First-principles data

Crystal  Symmetry  System  Functional  Small-strain longitudinal modulus [GPa]
Si3N4  P63/m  isostructural with β-Si3N4, uniaxial deformation normal to the (10-10) plane, Poisson contraction not allowed  r2SCAN  441